- tetragonal Ta8W7Au6 intermetallic (space group I4/mmm, tetragonal): r²SCAN magnetic moment per atom 0.00 μ_B/atom
- monoclinic strontium lutetium zirconium nitride SrLu3Zr8N12 (space group P2/m, monoclinic): r²SCAN magnetic moment per atom 0.00 μ_B/atom
- BaHf12S8 (space group P21/m): r²SCAN magnetic moment per atom 0.00 μ_B/atom
- trigonal lithium copper zinc phosphide Li24CuZn7P4 (space group P3m1, trigonal): GGA-PBEsol magnetic moment per atom 0.00 μ_B/atom
- tetragonal Ta3Mo2Ni4 intermetallic (space group I4/mmm, tetragonal): r²SCAN magnetic moment per atom 0.00 μ_B/atom
- orthorhombic barium cadmium selenide BaCdSe2 (space group Pnma, orthorhombic): LAK magnetic moment per atom 0.00 μ_B/atom
- monoclinic gallium chromium sulfide Ga2Cr5S8 (space group C2/m, monoclinic): r²SCAN magnetic moment per atom 0.00 μ_B/atom
- orthorhombic lithium aluminum boride Li2AlB2 (space group Cmmm, orthorhombic): r²SCAN magnetic moment per atom 0.00 μ_B/atom
- hexagonal Ba2AgPb2AsTe3 (space group P-6m2, hexagonal): r²SCAN+rVV10 magnetic moment per atom 0.00 μ_B/atom
- cubic Pt (space group Fm-3m, cubic): LDA magnetic moment per atom 0.00 μ_B/atom
- tetragonal Mg2FeIr2 intermetallic (space group P4/nmm, tetragonal): r²SCAN magnetic moment per atom 0.00 μ_B/atom
- tetragonal Hf26Ta2Mo4C19N13 (space group P4/mmm, tetragonal): r²SCAN magnetic moment per atom 0.00 μ_B/atom